- Al3Ta(110)-Al surface carrying an atomic H adlayer, surface cell area 1.4 nm²: RPBE//rev-vdW-DF2 (remark: not checked against measurements) average formation energy per adsorbed species at 0.7 per square nanometre, relative to H2 in the gas phase 0.14 eV, average formation energy per adsorbed species at 6.5 per square nanometre, relative to H2 in the gas phase -0.02 eV, average formation energy per adsorbed species at 8.6 per square nanometre, relative to H2 in the gas phase -0.04 eV, average formation energy per adsorbed species at 10.8 per square nanometre, relative to H2 in the gas phase -0.04 eV, average formation energy per adsorbed species at 12.9 per square nanometre, relative to H2 in the gas phase -0.04 eV
- OH overlayer on NiAl(110) with both Al and Ni exposed, surface cell area 0.94 nm²: RPBE//rev-vdW-DF2 (remark: not checked against measurements; lies above a mixture of thinner and denser layers in rev-vdW-DF2) mean reaction energy per adsorbate for forming the adlayer from H2O(g) and H2(g), at 4.3 nm⁻² -0.37 eV, mean reaction energy per adsorbate for forming the adlayer from H2O(g) and H2(g), at 6.4 nm⁻² -0.38 eV, mean reaction energy per adsorbate for forming the adlayer from H2O(g) and H2(g), at 8.5 nm⁻² -0.41 eV
- layer of Br adatoms on the Si-terminated (10-11) surface of hexagonal MoSi2, surface cell area 1.07 nm²: optB88-vdW//rev-vdW-DF2 (remark: not checked against measurements; the surface itself rearranges) average formation energy per adsorbed species at 1.9 per square nanometre, relative to Br2 in the gas phase -1.82 eV, average formation energy per adsorbed species at 5.6 per square nanometre, relative to Br2 in the gas phase -1.66 eV, average formation energy per adsorbed species at 6.6 per square nanometre, relative to Br2 in the gas phase -1.64 eV, average formation energy per adsorbed species at 7.5 per square nanometre, relative to Br2 in the gas phase -1.58 eV, average formation energy per adsorbed species at 8.4 per square nanometre, relative to Br2 in the gas phase -1.53 eV
- EtCp-covered CoAl(110) with Al/Co termination, surface cell area 0.91 nm²: rev-vdW-DF2 (remark: not checked against measurements; lies above a mixture of thinner and denser layers in rev-vdW-DF2) mean reaction energy per adsorbate for forming the adlayer from CH4(g) and H2(g), at 3.3 nm⁻² 6.05 eV
- layer of P adatoms on the (110) surface of CoSi2 with mixed Co-Si termination, surface cell area 1.21 nm²: RPBE//rev-vdW-DF2 (remark: not checked against measurements) mean reaction energy per adsorbate for forming the adlayer from PH3(g) and H2(g), at 0.8 nm⁻² -0.84 eV, mean reaction energy per adsorbate for forming the adlayer from PH3(g) and H2(g), at 2.5 nm⁻² -0.74 eV, mean reaction energy per adsorbate for forming the adlayer from PH3(g) and H2(g), at 4.9 nm⁻² -0.57 eV, mean reaction energy per adsorbate for forming the adlayer from PH3(g) and H2(g), at 9.9 nm⁻² -0.45 eV, mean reaction energy per adsorbate for forming the adlayer from PH3(g) and H2(g), at 12.4 nm⁻² -0.33 eV, mean reaction energy per adsorbate for forming the adlayer from PH3(g) and H2(g), at 14.8 nm⁻² -0.17 eV
- an adlayer of atomic Al on Al-terminated γ-TiAl(110), 1.37 nm² cell: optB88-vdW//rev-vdW-DF2 (remark: not checked against measurements) mean formation energy per adsorbate at 0.7 per nm², against Al(s) 0.20 eV, mean formation energy per adsorbate at 8.8 per nm², against Al(s) -0.16 eV, mean formation energy per adsorbate at 11.0 per nm², against Al(s) -0.17 eV, mean formation energy per adsorbate at 17.5 per nm², against Al(s) -0.13 eV
- atomic phosphorus overlayer on the rhodium (211) surface, surface cell area 1.07 nm²: optB88-vdW//rev-vdW-DF2 mean reaction energy per adsorbate for forming the adlayer from PH3(g) and H2(g), at 0.9 nm⁻² -2.78 eV, mean reaction energy per adsorbate for forming the adlayer from PH3(g) and H2(g), at 3.7 nm⁻² -2.64 eV, mean reaction energy per adsorbate for forming the adlayer from PH3(g) and H2(g), at 5.6 nm⁻² -2.47 eV, mean reaction energy per adsorbate for forming the adlayer from PH3(g) and H2(g), at 7.5 nm⁻² -2.24 eV, mean reaction energy per adsorbate for forming the adlayer from PH3(g) and H2(g), at 9.4 nm⁻² -1.95 eV, mean reaction energy per adsorbate for forming the adlayer from PH3(g) and H2(g), at 11.2 nm⁻² -1.69 eV
- an adlayer of CH3C on Ru(10-15), 1.35 nm² cell: optB88-vdW//rev-vdW-DF2 mean reaction energy per adsorbate for forming the adlayer from CH4(g) and H2(g), at 0.7 nm⁻² 1.05 eV, mean reaction energy per adsorbate for forming the adlayer from CH4(g) and H2(g), at 3.0 nm⁻² 0.91 eV, mean reaction energy per adsorbate for forming the adlayer from CH4(g) and H2(g), at 4.4 nm⁻² 0.94 eV, mean reaction energy per adsorbate for forming the adlayer from CH4(g) and H2(g), at 5.9 nm⁻² 1.03 eV, mean reaction energy per adsorbate for forming the adlayer from CH4(g) and H2(g), at 7.4 nm⁻² 1.15 eV, mean reaction energy per adsorbate for forming the adlayer from CH4(g) and H2(g), at 8.9 nm⁻² 1.28 eV